At the DD-PBE0 level, substitutional N at the O site in amorphous In2O3 (mean over sites, Fermi level at the conduction band minimum, against ½N2 and ½O2) (remark: a learned potential made the glass; not checked against measurements, and a related check on crystals missed; a single hole may be bound too weakly) shows a formation energy (charge 0) of 4.73 eV.